Calculated properties

| Crystal | Symmetry | Method | Remark | Formation energy from the elements [eV per atom] |
|---|---|---|---|---|
| YSi2NbO8 | I-4m2 | PBEsol | - | -2.98 |
| ordered Sn0.5Ge0.25Si0.25O2 | Cmm2 | r2SCAN | - | -2.03 |
| Sr2CaAg3 intermetallic | P4/mmm | PBEsol | - | -0.24 |
| tantalum phosphide (Ta2P3) | P-6m2 | LDA | doubtful: it includes the strain energy of another functional's geometry | -0.70 |
| Bi8Pd3Rh | C2/m | r2SCAN+D3(BJ)-ATM | - | -0.17 |
| AsSbOS2 | P4/nmm | r2SCAN+D3(BJ) | - | -0.37 |
| CuAcOTe | P4/nmm | vdW-DF2 | - | -2.04 |
| HfVS2Te2 | P-6m2 | HSE06 | doubtful: it includes the strain energy of another functional's geometry | -0.99 |
| rubidium sodium cerium sulfide (Rb2NaCe3S6) | C2/m | SOGGA11 | - | -1.41 |
| barium strontium cadmium sulfide (Ba2SrCdS4) | Cmmm | r2SCAN+rVV10 | doubtful: it includes the strain energy of another functional's geometry | -1.93 |
| CuPd2In3 intermetallic | P-3m1 | LDA | - | -0.33 |
| CoAgCu3 | R3m | HSE06 | - | 0.10 |
| TeAsBr | P3m1 | PET-OMat-S+D3(BJ) (machine-learned potential) | - | -0.36 |
| Zr2Hf2CoIrSi4 | C222 | MACE-MPA-0 (machine-learned potential) | - | -0.67 |
| ordered RhBiSe0.5S0.5 | P21 | PET-OMat-S+D3(BJ) (machine-learned potential) | - | -0.45 |
| AuCuAg2Cs4Te4 | Imm2 | HSE06 | - | -0.76 |
| cesium beryllium phosphide (Cs4BeP2) | R-3m | LDA | - | -0.42 |
| WZrGeS6 | P3m1 | LDA | - | -0.89 |
| MoZrSi4C6 | Pmm2 | MACE-MPA-0 (machine-learned potential) | - | -0.08 |
| HgRbCsGeSe4 | I222 | r2SCAN+D3(BJ)-ATM | - | -0.84 |
| RhCu | R-3m | MS2 | - | 0.09 |
| Sn2Zr4CN | P-3m1 | OFR2 | - | -1.09 |
| CsClF | I4/mmm | TPSS | - | -1.83 |
| ScVO4 (scandium vanadate) | Cmcm | LDA | doubtful: it includes the strain energy of another functional's geometry | -3.19 |
| HgAg2SiSeTe3 | Cm | r2SCAN | - | -0.18 |
| Mg4InGaSb2N8 | Pm | MACE-MPA-0 (machine-learned potential) | - | -0.40 |
| NbW7 | P4/mmm | HSE06 | doubtful: it includes the strain energy of another functional's geometry | -0.04 |
| Zr3MoRu2 intermetallic | P4/mmm | r2SCAN | - | -0.46 |
| TiRu2AgAl2 | Cmmm | HSE06 | - | -0.60 |
| cesium thallium indium chloride (Cs2TlInCl4) | P2/m | PBEsol | - | -1.43 |
| sodium silver carbide (NaAgC2) | P4/mmm | optB86b-vdW | - | 0.40 |
| ordered SrZn0.5Cd1.5GeSi | C2 | LDA | doubtful: it includes the strain energy of another functional's geometry | -0.31 |